Computed values

## (11$\bar{2}$0)-oriented Al$_{4}$P$_{2}$AsSb surface in R3m, t$_{film}$ = 4.1 Å
revPBE results
CBM depth below vacuum: 3.41 eV

## (0001)-oriented corundum-type indium oxide surface, t$_{film}$ = 4.9 Å
PBEsol results
CBM depth below vacuum: 4.41 eV
measured: In2O3 (Ia-3): electron affinity = 4.5 eV